{"formula": "Ga-doped Ge (10^20.11 cm⁻³) grown at 800 °C", "xc": "Our DFT code (r2SCAN)", "remark": "an upper limit", "log10 of the compensating charge per cm³": 12}
{"formula": "crystal of GaSb grown at anion share 0.4 and a temperature of 450 °C, with zinc doping of 10^19.05 per cm³", "xc": "HSE (33% exact exchange) defect energies in mass action", "remark": "an upper limit", "log10 of the compensating charge per cm³": 12}
{"formula": "GaAs with a GaP content of 5% and beryllium doping of 10^16.87 cm⁻³, for a growth temperature of 720 °C and an anion share of 0.4", "xc": "Our DFT code (r2SCAN)", "remark": "an upper limit", "log10 of the compensating charge per cm³": 12}
{"formula": "WS2, doped with 10^18.7 cm⁻³ Nb, grown at 900 °C with anion share 0.65", "xc": "HSE06 defect energies in mass action", "remark": "an upper limit", "log10 of the compensating charge per cm³": 12}
{"formula": "GaP, doped with 10^17.05 cm⁻³ Be, grown at 700 °C with anion share 0.45 and 10^−2 bar of hydrogen, annealed at 500 °C", "xc": "HSE (33% exact exchange) defect energies in mass action", "remark": "an upper limit", "log10 of the compensating charge per cm³": 12}
{"formula": "solid solution of 25 mol% MoS2 in WS2, Ta-doped at a level of 10^20.62 cm⁻³, grown under hydrogen (10^−4 bar, 1100 °C, anion share 1) and thermally annealed at 675 °C", "xc": "Our DFT code (r2SCAN)", "remark": "hydrogen from H2 or its compound with the anion, whichever gives it the lower chemical potential; an upper limit", "log10 of the compensating charge per cm³": 12}
{"formula": "GaP with a GaAs content of 30% and beryllium doping of 10^16.6 cm⁻³, for a growth temperature of 750 °C and an anion share of 0.4", "xc": "HSE (33% exact exchange) defect energies in mass action", "remark": "an upper limit", "log10 of the compensating charge per cm³": 12}
{"formula": "crystal of WSe2 grown at anion share 0.65 and a temperature of 1100 °C, with niobium doping of 10^20.6 per cm³", "xc": "VASP (PBEsol with hybrid band edges)", "remark": "an upper limit", "log10 of the compensating charge per cm³": 12}
{"formula": "solid solution of 30 mol% WS2 in MoS2, Nb-doped at a level of 10^20.7 cm⁻³, grown under hydrogen (10^−4 bar, 1100 °C, anion share 0.75) and thermally annealed at 675 °C", "xc": "HSE06 defect energies with mass action", "remark": "hydrogen from H2 or its compound with the anion, whichever gives it the lower chemical potential; an upper limit", "log10 of the compensating charge per cm³": 12}
{"formula": "Cd-doped Ge (10^18 cm⁻³) grown at 900 °C", "xc": "VASP (PBEsol)", "remark": "an upper limit", "log10 of the compensating charge per cm³": 12}
{"formula": "gallium-doped GeO2 with a dopant concentration of 10^15 cm⁻³, annealed at 1100 °C after growth at 1300 °C, an anion share of 1 and a hydrogen partial pressure of 10^0 bar", "xc": "Our DFT code (r2SCAN)", "remark": "hydrogen from H2 or its compound with the anion, whichever gives it the lower chemical potential; an upper limit", "log10 of the compensating charge per cm³": 12}
{"formula": "4H-SiC, doped with 10^18.7 cm⁻³ Al, grown at 1500 °C with anion share 1", "xc": "Our DFT code (r2SCAN)", "remark": "an upper limit", "log10 of the compensating charge per cm³": 12}
{"formula": "B-doped diamond (C) with N_B = 10^19 cm⁻³ and T_growth = 1400 °C", "xc": "VASP (PBEsol)", "remark": "an upper limit", "log10 of the compensating charge per cm³": 12}
{"formula": "carbon-doped GaAs with a dopant concentration of 10^16.1 cm⁻³, annealed at 400 °C after growth at 500 °C, an anion share of 0.2 and a hydrogen pressure of 10^−1 bar", "xc": "VASP (PBEsol)", "remark": "an upper limit", "log10 of the compensating charge per cm³": 12}
{"formula": "silver-doped SnS with a dopant concentration of 10^15.6 cm⁻³, annealed at 250 °C after growth at 300 °C, an anion share of 1 and a hydrogen partial pressure of 10^0 bar", "xc": "VASP (PBEsol with hybrid band edges)", "remark": "hydrogen from H2 or its compound with the anion, whichever gives it the lower chemical potential; an upper limit", "log10 of the compensating charge per cm³": 12}
{"formula": "sodium-doped SnS with a dopant concentration of 10^18.5 cm⁻³, annealed at 250 °C after growth at 300 °C, an anion share of 1 and a hydrogen partial pressure of 10^−2 bar", "xc": "Our DFT code (r2SCAN)", "remark": "hydrogen from H2 or its compound with the anion, whichever gives it the lower chemical potential; an upper limit", "log10 of the compensating charge per cm³": 12}
{"formula": "crystal of InP grown at anion share 0.55 and a temperature of 800 °C, with zinc doping of 10^17.1 per cm³", "xc": "Our DFT code (r2SCAN)", "remark": "an upper limit", "log10 of the compensating charge per cm³": 12}
{"formula": "CuGaSe2 doped with lithium (10^16 atoms/cm³) and silver (10^20.7 atoms/cm³), grown in 10^−2 bar of hydrogen at 930 °C (anion share 1, copper share 0.8) and subsequently heat-treated at 400 °C", "xc": "HSE (33% exact exchange) defect energies with mass action", "log10 of the compensating charge per cm³": 17.7, "supersaturation [eV]": -0.147}
{"formula": "thallium-doped SnO with a dopant concentration of 10^15.8 cm⁻³, annealed at 275 °C after growth at 400 °C, an anion share of 1 and a hydrogen partial pressure of 10^−2.5 bar", "xc": "VASP (PBEsol with hybrid band edges)", "remark": "hydrogen from H2 or its compound with the anion, whichever gives it the lower chemical potential; an upper limit", "log10 of the compensating charge per cm³": 12}
{"formula": "SnS with a SnSe content of 10% and lithium doping of 10^18.55 cm⁻³, for a growth temperature of 400 °C and an anion share of 0.85", "xc": "Our DFT code (r2SCAN)", "remark": "an upper limit", "log10 of the compensating charge per cm³": 12}
{"formula": "ZnTe with a CdTe content of 10% and phosphorus doping of 10^16.67 cm⁻³, for a growth temperature of 700 °C and an anion share of 0.38", "xc": "Our DFT code (r2SCAN)", "remark": "an upper limit", "log10 of the compensating charge per cm³": 12}
{"formula": "crystal of MoS2 grown at anion share 0.85 and a temperature of 1100 °C, with niobium doping of 10^19.5 per cm³", "xc": "Our DFT code (r2SCAN)", "remark": "an upper limit", "log10 of the compensating charge per cm³": 12}
{"formula": "crystal of Cu2O grown at anion share 1 and a temperature of 450 °C, with nitrogen doping of 10^15.2 per cm³", "xc": "VASP (PBEsol)", "log10 of the compensating charge per cm³": 12.69}
{"formula": "magnesium-doped CuGaO2 containing 25 mol% CuAlO2, with a dopant concentration of 10^20.46 cm⁻³, after growth in 10^−2 bar of hydrogen at 440 °C, copper share 1 and anion share 0.65 followed by annealing at 440 °C", "xc": "HSE06 defect energies in mass-action equilibrium", "remark": "hydrogen from H2 or its compound with the anion, whichever gives it the lower chemical potential; an upper limit", "log10 of the compensating charge per cm³": 12}
{"formula": "CuGaO2:Be (N_Be = 10^15 cm⁻³, T_growth = 900 °C, anion share = 0.9, Cu share = 1)", "xc": "VASP (PBEsol with hybrid band edges)", "log10 of the compensating charge per cm³": 19.39}
{"formula": "germanium–silicon with 10% silicon content, grown at 600 °C and doped with gallium to 10^20.15 atoms/cm³", "xc": "Our DFT code (r2SCAN)", "remark": "an upper limit", "log10 of the compensating charge per cm³": 12}
{"formula": "CdTe, doped with 10^19.9 cm⁻³ Na, grown at 650 °C with anion share 1", "xc": "VASP (PBEsol)", "log10 of the compensating charge per cm³": 18.98}
{"formula": "crystal of GaSb grown at anion share 0.55 and a temperature of 450 °C, with beryllium doping of 10^18.4 per cm³", "xc": "Our DFT code (r2SCAN)", "remark": "an upper limit", "log10 of the compensating charge per cm³": 12}
{"formula": "B-doped Si (10^18.7 cm⁻³) grown at 450 °C", "xc": "VASP (PBEsol with hybrid band edges)", "remark": "an upper limit", "log10 of the compensating charge per cm³": 12}
{"formula": "silicon–germanium with 40% germanium content, grown at 475 °C and doped with gallium to 10^17.1 atoms/cm³", "xc": "VASP (PBEsol with hybrid band edges)", "remark": "an upper limit", "log10 of the compensating charge per cm³": 12}
{"formula": "magnesium-doped GaAs with a dopant concentration of 10^16.85 cm⁻³, annealed at 550 °C after growth at 580 °C, an anion share of 0.35 and a hydrogen partial pressure of 10^−1 bar", "xc": "HSE (33% exact exchange) defect energies in mass action", "remark": "an upper limit", "log10 of the compensating charge per cm³": 12}
{"formula": "CuGaS2, doped with 10^17.5 cm⁻³ Be, grown at 950 °C with anion share 1 and copper share 1 and 10^−1.5 bar of hydrogen, annealed at 375 °C", "xc": "HSE (33% exact exchange) defect energies with mass action", "remark": "hydrogen from H2 or its compound with the anion, whichever gives it the lower chemical potential", "log10 of the compensating charge per cm³": 17.38, "supersaturation [eV]": -0.814}